DFT results

CsGeSbI6 in P-31m by PET-OMAD-S+D3(BJ) (machine-learned potential) -> E_form -0.88 eV atom⁻¹
MoSnS2Se2 in C2/m by LDA (remark: doubtful: it includes the strain energy of another functional's geometry) -> E_form -0.42 eV atom⁻¹